Crystal	Symmetry	Theory	Elastic constant (C44) [GPa]	Elastic constant (C55) [GPa]	Elastic constant (C66) [GPa]	Elastic constant (C15) [GPa]	Elastic constant (C25) [GPa]	Elastic constant (C35) [GPa]
V2Ni3Pd2	No. 12	r2SCAN meta-GGA	124	78.5	127	-28.3	0.9	23.0